Formula	Space group	System	Functional	Remark	Result
HgBr (mercurous bromide)	I4_1/amd	-	PBE+D3(BJ)	-	frequency of the lowest Γ-point optical mode (negative values denote imaginary frequencies) -100.0 cm⁻¹
Cs2NaPb3I9	P-3m1	-	PET-OMAD-S (machine-learned potential)	-	frequency of the lowest Γ-point optical mode (negative values denote imaginary frequencies) -70.61 cm⁻¹
half-Heusler yttrium platinum bismuthide	-	-	revPBE	-	frequency of the lowest Γ-point optical mode (negative values denote imaginary frequencies) 105.2 cm⁻¹
Nb3Si5C4Ge4	Pm	-	PET-OMat-S (machine-learned potential)	-	frequency of the lowest Γ-point optical mode (negative values denote imaginary frequencies) -26.58 cm⁻¹
Nb2SC	Imm2	-	SevenNet-0 (machine-learned potential)	-	frequency of the lowest Γ-point optical mode (negative values denote imaginary frequencies) 86.34 cm⁻¹
Ti3InN	Pm-3m	-	vdW-DF-cx	-	frequency of the lowest Γ-point optical mode (negative values denote imaginary frequencies) 160.9 cm⁻¹
MgGaAlSe4	I-4	under 1 GPa	PBEsol	-	frequency of the lowest Γ-point optical mode (negative values denote imaginary frequencies) 77.68 cm⁻¹; average electronic part of the relative permittivity 6.358; isotropically averaged refractive index n(λ → ∞) 2.522; birefringence (ne − no) 0.051
BeCd4Zn3Se8	Pm	-	MACE-MPA-0+D3(BJ) (machine-learned potential)	-	frequency of the lowest Γ-point optical mode (negative values denote imaginary frequencies) 23.74 cm⁻¹
Li2InSn	Fm-3m	at 4 GPa	PET-OMAD-S (machine-learned potential)	-	frequency of the lowest Γ-point optical mode (negative values denote imaginary frequencies) 99.36 cm⁻¹
ZrRu3C	Pm-3m	under 6 GPa	PBEsol	-	frequency of the lowest Γ-point optical mode (negative values denote imaginary frequencies) 168.7 cm⁻¹
Al3PAsSb	P3m1	-	PET-MAD-S 1.6 (machine-learned potential)	-	frequency of the lowest Γ-point optical mode (negative values denote imaginary frequencies) 59.53 cm⁻¹
Al3NP2	P3m1	+1.5% biaxial strain in the (0001) plane	SevenNet-l3i5+D3(BJ) (machine-learned potential)	-	frequency of the lowest Γ-point optical mode (negative values denote imaginary frequencies) 83.29 cm⁻¹
ReO3-type molybdenum trioxide	Pm-3m	-	BLYP+U	-	frequency of the lowest Γ-point optical mode (negative values denote imaginary frequencies) -389.9 cm⁻¹
tungstenite (tungsten disulfide)	P6_3/mmc	-	rev-vdW-DF2	-	frequency of the lowest Γ-point optical mode (negative values denote imaginary frequencies) 26.70 cm⁻¹
PdNiSi2	Pmn2_1	-	PBE	-	frequency of the lowest Γ-point optical mode (negative values denote imaginary frequencies) 102.6 cm⁻¹
MoTe2 (molybdenum ditelluride)	-	two-dimensional (2D) nanosheet	LDA	-	frequency of the lowest Γ-point optical mode (negative values denote imaginary frequencies) 120.0 cm⁻¹
TiMo2SnS8	C2/m	-	PET-OMat-S (machine-learned potential)	-	frequency of the lowest Γ-point optical mode (negative values denote imaginary frequencies) -77.96 cm⁻¹
ordered Si0.5Ge0.5	Amm2	-	GFN1-xTB (tight binding)	-	frequency of the lowest Γ-point optical mode (negative values denote imaginary frequencies) 58.92 cm⁻¹
3C-SiC	F-43m	+3% uniaxial strain along [110]	Vashishta (force field)	-	frequency of the lowest Γ-point optical mode (negative values denote imaginary frequencies) 834.9 cm⁻¹
RuMn3N	C2	-	PET-OMat-S (machine-learned potential)	not the ground state; doubtful: it relaxed to a cell whose proportions differ from the given one's by over 8%	frequency of the lowest Γ-point optical mode (negative values denote imaginary frequencies) -129.1 cm⁻¹
Pb2SnSSe2	Immm	-	PET-OMat-S (machine-learned potential)	-	frequency of the lowest Γ-point optical mode (negative values denote imaginary frequencies) -99.47 cm⁻¹
AlCu	P4/mmm	-2.25% axial strain in the [110] direction	PBEsol	-	frequency of the lowest Γ-point optical mode (negative values denote imaginary frequencies) 216.9 cm⁻¹
Ge3Se2S4	P-1	-	PET-OMAD-S+D3(BJ) (machine-learned potential)	-	frequency of the lowest Γ-point optical mode (negative values denote imaginary frequencies) 92.03 cm⁻¹
ordered Al1.5Ga0.5O3	Cm	biaxial ε∥ = -1.5%, (010) plane	PET-MAD-S 1.6 (machine-learned potential)	-	frequency of the lowest Γ-point optical mode (negative values denote imaginary frequencies) 161.3 cm⁻¹